{"formula": "SnSSe (S-Sn-Se from the bottom) on SnS2 bilayer as its top layer slides from the AbC AcB into the AbC BaC stacking", "case": "stacking listed bottom to top, anions in uppercase, layers strained to a common in-plane lattice constant", "xc": "optB86b-vdW", "remark": "not checked against measurements", "a [Å]": 3.709, "change in the electrostatic potential step (top vacuum minus bottom vacuum) [mV]": -49.9, "switchable 2D polarization (half the absolute change in out-of-plane dipole moment per unit area) [pC/m]": 0.221}
{"formula": "a parallel bilayer of CdI2-type CaBr2 sliding from AbC AbC to AbC BcA stacking", "case": "sites lettered from the bottom, anions in capitals", "xc": "rev-vdW-DF2", "remark": "not checked against measurements", "a (fixed at the monolayer value) [Å]": 4.216}
{"formula": "an antiparallel bilayer of H-WTe2 on GaS sliding from AbbA BaB to AbbA CbC stacking", "case": "sites lettered from the bottom, anions in capitals, strained to a common lattice", "xc": "optB86b-vdW", "remark": "not checked against measurements", "a [Å]": 3.559, "change in the electrostatic potential step (top vacuum minus bottom vacuum) [mV]": -5.6, "switchable 2D polarization (half the absolute change in out-of-plane dipole moment per unit area) [pC/m]": 0.025}
{"formula": "HfSSe (Se-Hf-S from the bottom) on HfSe2 bilayer as its top layer slides from the AbC AcB into the AbC BaC stacking", "case": "stacking listed bottom to top, anions in uppercase, layers strained to a common in-plane lattice constant", "xc": "DFT-LDA", "remark": "not checked against measurements", "a [Å]": 3.645}
{"formula": "PtSSe on PtSe2 with the S plane at the interface (S-Pt-Se upward), sliding from AbC AbC to AbC BcA stacking", "case": "stacking listed bottom to top, anions in uppercase, layers strained to a common in-plane lattice constant", "xc": "rev-vdW-DF2", "remark": "not checked against measurements", "a [Å]": 3.669, "change in the electrostatic potential step (top vacuum minus bottom vacuum) [mV]": 97.6, "switchable 2D polarization (half the absolute change in out-of-plane dipole moment per unit area) [pC/m]": 0.432}
{"formula": "parallel two-layer GaSe with the top layer sliding from BccB to CaaC over an AbbA bottom layer", "case": "layers pressed together at 1 GPa, registry given from bottom to top, anions as capital letters", "xc": "r2SCAN+rVV10", "remark": "not checked against measurements", "a (fixed at the monolayer value) [Å]": 3.751, "change in the electrostatic potential step (top vacuum minus bottom vacuum) [mV]": 51.9, "switchable 2D polarization (half the absolute change in out-of-plane dipole moment per unit area) [pC/m]": 0.230, "sliding energy barrier [meV per unit cell]": 22.28, "sliding energy barrier per unit area [meV/Å^2]": 1.828, "monolayer (1L) 2D stiffness C11 [N/m]": 84.3}
{"formula": "a bilayer of BiTeCl (Te-Bi-Cl from the bottom) on BiTeCl (Cl-Bi-Te from the bottom) sliding from AcB CaB to AcB AbC stacking", "case": "sites lettered from the bottom, anions in capitals", "xc": "DFT-LDA", "remark": "not checked against measurements", "a (fixed at the monolayer value) [Å]": 4.183, "change in the electrostatic potential step (top vacuum minus bottom vacuum) [mV]": 109.3, "switchable 2D polarization (half the absolute change in out-of-plane dipole moment per unit area) [pC/m]": 0.484, "sliding energy barrier [meV per unit cell]": 29.79, "sliding energy barrier per unit area [meV/Å^2]": 1.966, "ideal interlayer shear strength [MPa]": 422}
{"formula": "bilayer of BiTeBr (Br-Bi-Te from the bottom) on BiTeBr (Te-Bi-Br from the bottom) sliding from AbC AbC to AbC BcA stacking", "case": "bottom-up stacking notation, uppercase anions", "xc": "r2SCAN+rVV10", "remark": "not checked against measurements", "a (fixed at the monolayer value) [Å]": 4.276, "magnitude of the electrostatic potential drop across a lone BiTeBr layer on this lattice [V]": 0.798, "interlayer binding energy (in AbC BcA stacking) [meV/Å²]": 11.84, "interlayer sliding barrier out of the AbC BcA stacking [meV per unit cell]": 19.31, "sliding barrier per area (out of AbC BcA stacking) [meV/Å²]": 1.219, "ΔE_slide out of AbC AbC stacking [meV per unit cell]": 17.93}
{"formula": "a bilayer of SnSSe (S-Sn-Se from the bottom) on SnSSe (Se-Sn-S from the bottom) sliding from AcB CbA to AcB AcB stacking", "case": "sites lettered from the bottom, anions in capitals", "xc": "r2SCAN+rVV10", "remark": "not checked against measurements", "a (fixed at the monolayer value) [Å]": 3.736, "magnitude of the electrostatic potential drop across a lone SnSSe layer on this lattice [V]": 0.301, "interlayer binding energy (in AcB AcB stacking) [meV/Å²]": 15.78, "sliding barrier (out of AcB AcB stacking) [meV per unit cell]": 24.62, "sliding barrier per area (out of AcB AcB stacking) [meV/Å²]": 2.036, "sliding barrier (out of AcB CbA stacking) [meV per unit cell]": 11.51}
{"formula": "untwisted (0°) bilayer of MgCl2 atop HfS2 under in-plane interlayer translation from AbC AbC to AbC BcA", "case": "stacking listed bottom to top, anions in uppercase, layers strained to a common in-plane lattice constant", "xc": "DFT-LDA", "remark": "not checked against measurements", "a [Å]": 3.563, "change in the electrostatic potential step (top vacuum minus bottom vacuum) [mV]": -58.4, "switchable 2D polarization (half the absolute change in out-of-plane dipole moment per unit area) [pC/m]": 0.258, "ΔE_slide out of AbC AbC stacking [meV per unit cell]": 15.92, "sliding barrier per area out of AbC AbC stacking [meV/Å^2]": 1.448, "interlayer sliding barrier out of the AbC BcA stacking [meV per unit cell]": 4.94}
{"formula": "antiparallel heterostructure with CdCl2 as the upper layer and GaSe as the lower layer, going from AbbA BaC to AbbA CbA stacking by sliding", "case": "stacking listed bottom to top, anions in uppercase, layers strained to a common in-plane lattice constant", "xc": "r2SCAN+rVV10", "remark": "not checked against measurements", "a [Å]": 3.769, "biaxial strain in the GaSe layer [%]": 0.48, "biaxial strain in the CdCl2 layer [%]": -1.14, "change in the electrostatic potential step (top vacuum minus bottom vacuum) [mV]": 23.1, "switchable 2D polarization (half the absolute change in out-of-plane dipole moment per unit area) [pC/m]": 0.102, "interlayer binding energy (in AbbA BaC stacking) [meV/Å²]": 13.11}
{"formula": "α-In2Se3-type Ga2SSe2 monolayer ordered S-Ga-Se-Ga-Se upward", "case": "relaxed from a polar seed structure with metal-anion tetrahedra below and octahedra above", "xc": "r2SCAN+rVV10", "a [Å]": 3.709}